Task: estimate the r²SCAN result for C15 NbCr2 (Fd-3m, cubic) (uniaxially strained by +1.6% along [001], zero transverse strain).
Answer: frequency of the lowest Γ-point optical mode (negative values denote imaginary frequencies) 188.6 1/cm

Task: estimate the PBE0+SOC result for Ga2Se2S (Cm).
Answer: theoretical band gap Eg 2.40 eV